DFT results

Crystal & Symmetry & Method & Remark & Formation energy referenced to the Cmcm phases of Y3Ge4 and Y3Sn4 [meV per atom] \\
\hline
Y3Sn2Ge2 & Cmcm & LDA & doubtful: it includes the strain energy of another functional's geometry & -2.368 \\